DFT results

## Al$_{4}$SiO$_{8}$ in C2/m, No. 12
DD-RSH-CAM results
calculated excess of the smallest direct bandgap over the fundamental bandgap at the DD-RSH-CAM level: 0.05 eV

## LiZnBO$_{3}$ in Cc, No. 9
DD-RSH-CAM with spin-orbit coupling results
calculated excess of the smallest direct bandgap over the fundamental bandgap at the DD-RSH-CAM level: 0.30 eV

## PrSF in P4/nmm, No. 129
DD-RSH-CAM results
remark: 4f levels left out
calculated excess of the smallest direct bandgap over the fundamental bandgap at the DD-RSH-CAM level: 0.00 eV

## RbMgBO$_{3}$ in P2$_{1}$3, No. 198
DD-RSH-CAM with spin-orbit coupling results
calculated excess of the smallest direct bandgap over the fundamental bandgap at the DD-RSH-CAM level: 0.15 eV

## M-yttrium orthotantalate in C2/c, No. 15
DD-RSH-CAM with spin-orbit coupling results
calculated excess of the smallest direct bandgap over the fundamental bandgap at the DD-RSH-CAM level: 0.15 eV

## Na4AgCl5 in I4/m
DD-RSH-CAM with spin-orbit coupling results
calculated excess of the smallest direct bandgap over the fundamental bandgap at the DD-RSH-CAM level: 0.72 eV

## sulvanite-type copper tantalum selenide
DD-RSH-CAM with spin-orbit coupling results
calculated excess of the smallest direct bandgap over the fundamental bandgap at the DD-RSH-CAM level: 0.62 eV

## BaCdSbF in P4/nmm, No. 129
DD-RSH-CAM with spin-orbit coupling results
calculated excess of the smallest direct bandgap over the fundamental bandgap at the DD-RSH-CAM level: 0.00 eV